{"compound": "La3S4", "space_group": "I4/mmm", "method": "r²SCAN", "D_calc [g cm⁻³]": 4.51, "energy above the convex hull of competing phases [meV atom⁻¹]": 112, "E_coh per atom [eV atom⁻¹]": 5.75, "electronic density of states at the Fermi level N(EF) [per eV per atom]": 0.30, "experiment": "La3S4 (I-43d): density = 5.44 g/cm³ (x-ray), cohesive energy = 971.2 kcal/mol"}
{"compound": "SnGe4Te4Se", "space_group": "R3m", "system": "temperature: 600, bands: hse06, carriers: holes, doping: 19", "method": "strained cells' levels (r²SCAN, without spin-orbit coupling)", "hole deformation potential [eV]": 4.0}
{"compound": "RbCuO2", "space_group": "Cmcm", "method": "DD-r²SCANH with spin-orbit coupling", "theoretical bandgap energy [eV]": 4.3}
{"compound": "wurtzite-stannite Cu2HgSiS4", "method": "AMSET (on HSE06's bands)", "electron drift mobility in the photodiode [cm² V⁻¹ s⁻¹]": 131.9, "hole mobility in the photodiode [cm² V⁻¹ s⁻¹]": 16.0}
{"compound": "calcium metaborate(I)", "method": "r²SCANh", "theoretical bandgap energy [eV]": 6.9}
{"compound": "TaWSi4", "space_group": "P4/mmm", "method": "r²SCAN", "G [GPa]": 186, "Young's modulus of elasticity [GPa]": 432}
{"compound": "Y2Ga3", "space_group": "Cmcm", "method": "r²SCAN", "remark": "the magnetic order is undecided", "net magnetization [μB/atom]": 0.1}
{"compound": "LaYV2O8", "space_group": "I-4m2", "method": "HSE06", "theoretical bandgap energy [eV]": 4.6}
{"compound": "SrCaAl2Si2N6", "space_group": "P1", "method": "rev-vdW-DF2", "cell volume per atom [Å³/atom]": 12}
{"compound": "WO3 (tungstia)", "space_group": "P2_1/c", "system": "temperature: 300", "method": "HSE06", "HSE06 lattice thermal conductivity κ_lat in the c direction at 300 K from the phonon Boltzmann equation [W/(m·K)]": 5.16}
{"compound": "CsIOF4", "space_group": "Pnma", "method": "r²SCAN+rVV10", "net magnetization [μB/atom]": 0.0}
{"compound": "Zr5AuIn2", "space_group": "P4/mmm", "method": "PBEsol", "G [GPa]": 44, "Young's modulus of elasticity [GPa]": 116}
{"compound": "Rb2CdO2", "space_group": "Pbcn", "method": "r²SCAN+rVV10", "formation energy per atom [eV atom⁻¹]": -1.3}
{"compound": "SnAsTe3", "space_group": "R3m", "method": "r²SCAN+rVV10", "signed spin polarisation of the current (majority +, minority −) [%]": 0.00, "vF (rms) [10⁵ m/s]": 5.39, "minimum plasma energy ħω_p over all directions [eV]": 3.16, "ρλ figure of merit [10⁻¹⁶ Ω m²]": 25.0, "ρ0λ along the optimal transport axis [10⁻¹⁶ Ω m²]": 24.3, "resistivity–mean free path product along the least favorable axis [10⁻¹⁶ Ω m²]": 26.8}
{"compound": "HfGeO4", "space_group": "I41/a", "method": "r²SCAN", "highest principal lattice thermal conductivity (LTC) at 600 K from an r2SCAN phonon BTE calculation [W/(m·K)]": 6.83}
{"compound": "IrVO5", "space_group": "Pnma", "system": "temperature: 300", "method": "Boltzmann equation in PET-OMat, on a structure that the potential relaxed and DFT didn't", "remark": "without scattering by electrons or spins; metallic, and in good metals electrons carry most of the heat; the lattice part leaves out scattering by electrons, so may be too high", "lattice thermal conductivity along the b axis at 300 K from the Boltzmann transport equation with a machine-learning potential [W/(m·K)]": 7.40, "lattice thermal conductivity along the c axis at 300 K (BTE, MLIP) [W/(m·K)]": 3.49}
{"compound": "BaZn", "space_group": "Pm-3m", "method": "HSE06, intrinsic part, bands filled at 300 K", "intrinsic spin Hall conductivity calculated with HSE06 [ħ/e S/cm]": 326, "collinear spin Hall conductivity from HSE06 with spins parallel to the spin current [ħ/e S/cm]": 0}
{"compound": "ScCu6Si2", "space_group": "P4/mmm", "method": "r²SCAN, with independent particles", "193 nm k value of the film": 1.99, "n_film(193 nm)": 1.42}
{"compound": "BaCu", "space_group": "Cmcm", "method": "rev-vdW-DF2", "cell volume per atom [Å³/atom]": 32}
{"compound": "Cs4Sb2O5", "space_group": "Cm", "method": "r²SCAN+rVV10", "D_calc [g cm⁻³]": 4.90, "energy above the convex hull of competing phases [meV atom⁻¹]": 11, "E_coh per atom [eV atom⁻¹]": 3.78}
{"compound": "Ho2Be2GeO7 melilite", "method": "r²SCAN+rVV10", "remark": "4f moments left out", "net magnetization [μB/atom]": 0.0}
{"compound": "Cu6TiO8", "space_group": "I422", "method": "r²SCAN+U", "G [GPa]": 40, "Young's modulus of elasticity [GPa]": 111}
{"compound": "SnAs2S6", "space_group": "R3", "method": "r²SCAN+rVV10", "net magnetization [μB/atom]": 0.0}
{"compound": "Zn3Cr3O8", "space_group": "R-3m", "method": "Boltzmann equation in r²SCAN+U", "remark": "without scattering by electrons or spins", "ratio of κph along the most conductive direction to that along the least conductive (300 K, Boltzmann equation, r²SCAN+U)": 1.34, "κ_lat along the lowest-conductivity axis (T = 300 K, BTE, r²SCAN+U) [W/(m·K)]": 13.31, "Tr(κph)/3 at 300 K from the phonon Boltzmann equation at the r2SCAN+U level [W/(m·K)]": 16.33, "orientationally averaged lattice contribution to the thermal conductivity for a crystallite size of 50 nm at 300 K (DFT+U, r2SCAN functional) [W/(m·K)]": 6.5}